* Bi$_{3}$PdSr$_{3}$ in C2/m: r²SCAN+rVV10 Pd-site V$_{zz}$ 3.71 ×10²¹ V/m², EFG asymmetry (Pd) 0.56, Pd quadrupolar coupling constant C$_{Q}$ (absolute value) 59.2 MHz, highest nuclear quadrupole resonance frequency of palladium 16.9 MHz
* Mg$_{2}$PdPt$_{5}$ in Pbam: r2SCAN meta-GGA real part of the dielectric function at 633 nm -8.2, imaginary dielectric function ε$_{2}$(633 nm) 22
* BaPd2Sn5 in Immm: r2SCAN meta-GGA (remark: elastically unstable) elastic stiffness constant C$_{44}$ -0.5 GPa, elastic stiffness constant C$_{55}$ 1.5 GPa, elastic stiffness constant C$_{66}$ 28.9 GPa
* SrSnO3 in C2221: r2SCAN meta-GGA m$_{e}$* (DOS) 0.34 m0, effective density of states for electrons at room temperature 4.9e+18 cm⁻³, CB1–CB2 separation 1.44 eV, effective mass (holes) 4.8 m0, density of states effective mass of holes 7.2 m0, effective valence band density of states (300 K) 4.9e+20 cm⁻³